DFT results

RhLi3Ge (space group R3m) | r2SCAN+rVV10 | mass per unit volume: 4.72 g/cc | E_coh: 3.36 eV/atom | DOS at the Fermi level: 0.333 per eV per atom